DFT results

Be4Si2O7(OH)2 [Cmc21]; MS2, Reuss's bound, as under hydrostatic pressure; compression modulus 72 GPa [observed: bulk modulus = 70 GPa (bertrandite, single crystal, isothermal, static compression)]
filled skutterudite LaRu₄Sb₁₂; r2SCANh; compression modulus 109 GPa [observed: bulk modulus = 98 GPa (filled skutterudite)]